A Li-for-C substitution (Li_C) in silicon carbodiimide nitride (Si₂CN₄) (#41) was studied in DFT (r2SCAN) (remark: this charge state isn't settled), where its on-site magnetic moment of Li in the +2 charge state, integrated over the PAW sphere equals 0.02 Bohr magnetons and its on-site magnetic moment of Li in the 0 charge state, integrated over the PAW sphere equals -0.01 Bohr magnetons.